Simulation summary

crystal & space group & case & theory & remark & change in rigid work of separation per Sc atom relative to the pure crystal [eV] & ideal cleavage strength (rigid separation, estimated at the opening where the r2SCAN stress peaks) [GPa] & peak traction change Δσ_max/σ_max,0 relative to the pure crystal (estimated at the r²SCAN peak opening) [%] \\
\hline
Mo & Im-3m & cleavage through a sheet of Sc on Mo sites in the (100) plane, 2.52 Sc per nm² or 1 per 4 primitive cells of the plane, neutral cell, cut between atomic planes 1.58 Å apart & PBEsol on rescaled r2SCAN geometries & not checked against measurements; may be of another magnetic state & -1.53 & 39.1 & -7.4 \\